Calculated properties

formula  case  functional  remark  result
gaseous SiCl2(NSi2H6)  name: dichloro(disilylamido)silicon  ωB97M-V//ωB97X-D3(BJ)  not checked against measurements  adiabatic electron affinity (AEA) 2.76 eV
gaseous Ta(NH2)3  name: triamidotantalum  B2GP-PLYP-D3(BJ)//ωB97X-D3(BJ)  not checked against measurements; spin-contaminated; more diffuse functions might bind the anion more; the ion is at best metastable  adiabatic electron affinity (AEA) -0.19 eV; vertical detachment energy of the anion -0.02 eV
gaseous HfMe(NMe2)  name: (dimethylamido)(methyl)hafnium  r2SCAN-D4//ωB97X-D3(BJ)  not checked against measurements; the spin-orbit correction may lower a closed shell slightly too much; more diffuse functions might bind the anion more  adiabatic electron affinity (AEA) 0.28 eV
gaseous AsFBr  name: bromofluoroarsenic  PBE0-D3(BJ)//ωB97X-D3(BJ)  not checked against measurements; a ground state's spin is unsure  adiabatic electron affinity (AEA) 1.46 eV; vertical detachment energy of the anion 1.62 eV
gaseous Si(NH2)  name: amidosilicon  r2SCAN-D4//ωB97X-D3(BJ)  not checked against measurements; a ground state's spin is unsure; the ion is at best metastable  adiabatic electron affinity (AEA) 0.17 eV; vertical detachment energy of the anion 0.44 eV
gaseous Si5H12  name: neopentasilane  PBE0-D3(BJ)//ωB97X-D3(BJ)  not checked against measurements  adiabatic electron affinity (AEA) 0.31 eV; vertical detachment energy of the anion 1.50 eV
gaseous SOF  name: fluorooxosulfur  B2GP-PLYP-D3(BJ)//ωB97X-D3(BJ)  -  adiabatic electron affinity (AEA) 1.29 eV
gaseous TiCl(NH2)2  name: diamidochlorotitanium  PBE0-D3(BJ)//ωB97X-D3(BJ)  not checked against measurements; a ground state's spin is unsure  adiabatic electron affinity (AEA) 0.52 eV; vertical detachment energy of the anion 1.01 eV
gaseous Mo(iPrCp)2H2  name: dihydridobis(isopropylcyclopentadienyl)molybdenum  ωB97M-V//ωB97X-D3(BJ)  not checked against measurements; the ion is at best metastable  adiabatic electron affinity (AEA) -0.41 eV; vertical detachment energy of the anion 0.64 eV
gaseous AsCl(NHtBu)  name: (tert-butylamido)chloroarsenic  ωB97M-V//ωB97X-D3(BJ)  not checked against measurements  adiabatic electron affinity (AEA) 1.44 eV
gaseous AlMe3(OH2)  name: aquatrimethylaluminium  CCSD(T)//ωB97X-D3(BJ)  not checked against measurements; more diffuse functions might bind the anion more  adiabatic electron affinity (AEA) 0.29 eV; vertical detachment energy of the anion 0.35 eV
gaseous RuOF3  name: trifluorooxoruthenium  ωB97M-V//ωB97X-D3(BJ)  not checked against measurements; a ground state's spin is unsure  adiabatic electron affinity (AEA) 3.70 eV; vertical detachment energy of the anion 4.09 eV
gaseous Cu(OAc)2  name: bis(acetato)copper  r2SCAN-D4//ωB97X-D3(BJ)  not checked against measurements; the double hybrid and the other functionals disagree  EA_ad (rearranged anion structure) 2.16 eV; vertical detachment energy (VDE) of the structurally rearranged anion 3.54 eV
gaseous GeMe2(StBu)  name: (tert-butanethiolato)dimethylgermanium  ωB97M-V//ωB97X-D3(BJ)  not checked against measurements  adiabatic electron affinity (AEA) 1.84 eV
gaseous Ti(SH)2  name: bis(sulfanyl)titanium  PBE0-D3(BJ)//ωB97X-D3(BJ)  not checked against measurements; a ground state's spin is unsure  adiabatic electron affinity (AEA) 1.15 eV
gaseous CdH2  name: cadmium dihydride  B2GP-PLYP-D3(BJ)//ωB97X-D3(BJ)  not checked against measurements; the ion is at best metastable  adiabatic electron affinity (AEA) -0.26 eV; vertical detachment energy of the anion 0.23 eV
gaseous AlCl3(PMe3)  name: trichloro(trimethylphosphine)aluminium  r2SCAN-D4//ωB97X-D3(BJ)  not checked against measurements; the ion is at best metastable; a dipole-bound anion wouldn't show in this basis  electron affinity (adiabatic, anion in loosely held pieces) 0.12 eV
gaseous Hf(NEtMe)4  name: tetrakis(ethylmethylamido)hafnium (TEMAH)  PBE0-D3(BJ)//ωB97X-D3(BJ)  not checked against measurements; more diffuse functions might bind the anion more; the ion is at best metastable  adiabatic electron affinity (AEA) -0.66 eV; vertical detachment energy of the anion 0.27 eV
gaseous CHF2Cl  name: chlorodifluoromethane  PBE0-D3(BJ)//ωB97X-D3(BJ)  not checked against measurements  electron affinity (adiabatic, anion in loosely held pieces) 0.50 eV
gaseous SiF3(OMe)  name: trifluoro(methoxy)silane  PBE0-D3(BJ)//ωB97X-D3(BJ)  not checked against measurements; the ion is at best metastable  adiabatic electron affinity (AEA) -0.61 eV; vertical detachment energy of the anion 1.82 eV
gaseous CF2BrCF2Br  name: 1,2-dibromotetrafluoroethane  CCSD(T)//ωB97X-D3(BJ)  not checked against measurements  adiabatic electron affinity (AEA) 1.17 eV; vertical detachment energy of the anion 2.81 eV
gaseous WSCl  name: chlorosulfidotungsten  r2SCAN-D4//ωB97X-D3(BJ)  not checked against measurements; a ground state's spin is unsure  adiabatic electron affinity (AEA) 1.68 eV; vertical detachment energy of the anion 1.76 eV
gaseous GaMe2(NC4H8)  name: dimethyl(pyrrolidino)gallium  PBE0-D3(BJ)//ωB97X-D3(BJ)  not checked against measurements; the ion is at best metastable  adiabatic electron affinity (AEA) -0.12 eV; vertical detachment energy of the anion 0.68 eV
gaseous Mo(PMe3)2  name: bis(trimethylphosphine)molybdenum  r2SCAN-D4//ωB97X-D3(BJ)  not checked against measurements; a ground state's spin is unsure; more diffuse functions might bind the anion more; the ion is at best metastable  adiabatic electron affinity (AEA) 0.28 eV; vertical detachment energy of the anion 0.34 eV
gaseous Zn(tBu)2  name: bis(tert-butyl)zinc  r2SCAN-D4//ωB97X-D3(BJ)  not checked against measurements; the ion is at best metastable  adiabatic electron affinity (AEA) -0.10 eV; vertical detachment energy of the anion 0.55 eV
gaseous Mo(O2CH)  name: (formato)molybdenum  CCSD(T)//ωB97X-D3(BJ)  not checked against measurements; a ground state's spin is unsure  adiabatic electron affinity (AEA) 1.08 eV; vertical detachment energy of the anion 1.61 eV
gaseous SeOCl  name: chlorooxoselenium  B2GP-PLYP-D3(BJ)//ωB97X-D3(BJ)  a ground state's spin is unsure  adiabatic electron affinity (AEA) 2.20 eV
gaseous Si(nBu)Cl2  name: butyldichlorosilicon  PBE0-D3(BJ)//ωB97X-D3(BJ)  this method's mean absolute error is over its lab check's limit  adiabatic electron affinity (AEA) 2.08 eV
gaseous tfac  name: the neutral radical of the trifluoroacetylacetonato ligand  r2SCAN-D4//ωB97X-D3(BJ)  this method's mean absolute error is over its lab check's limit  adiabatic electron affinity (AEA) 3.43 eV
gaseous SiCl(OMe2)  name: chloro(dimethyl ether)silicon  ωB97M-V//ωB97X-D3(BJ)  not checked against measurements  electron affinity (adiabatic, anion in loosely held pieces) 0.68 eV
gaseous TeOCl  name: chlorooxotellurium  PBE0-D3(BJ)//ωB97X-D3(BJ)  this method's mean absolute error is over its lab check's limit; a ground state's spin is unsure  adiabatic electron affinity (AEA) 2.12 eV
gaseous CF3C≡CH  name: 3,3,3-trifluoropropyne  r2SCAN-D4//ωB97X-D3(BJ)  this method's mean absolute error is over its lab check's limit; the ion is at best metastable  adiabatic electron affinity (AEA) 0.10 eV